Crystal	System	Method	Effective coordination number of Sc	Mean bond length around Sc [Å]	Effective coordination number of Hf	Mean bond length around Hf [Å]	Effective coordination number of Zr	Mean bond length around Zr [Å]
polar orthorhombic (Pca21) Hf0.5Zr0.5O2 with Sc on 6.25% of the cation sites and compensating vacancies on 1.56% of the O sites	clamped to the polar phase's (111) plane at +2% biaxial strain, in its own lowest orientation, one quasi-random Hf15Zr15Sc2O63 cell	r2SCAN+rVV10	6.0	2.142	6.6	2.139	6.5	2.149